Simulation summary

| Compound | Space group | Case | Method | Remark | Energy of substitution [eV] |
|---|---|---|---|---|---|
| Pd2CuAl4 | P4/mmm | Cd substituting for Al, 1 in 16 | r²SCAN | - | 0.94 |
| Cs4HF3 | Pm-3m, no. 221 | F-site Cl, 1 in 12 | HSE06 | doubtful: it includes the strain energy of another functional's geometry | 1.52 |
| Ti3Ni4As4 | I-42m | Sn substituting for As (site 2 of 2), 1 in 12 | PBEsol | - | 1.42 |
| HfZrBiSb | P-3m1, no. 164 | Sb-site Ge (next to 6 Zr), 1 in 8 | LDA+SOC | - | -0.69 |